Simulation summary

We ran PBEsol on TiW7 (Im-3m) and found that its calculated bandgap is 0.00 eV.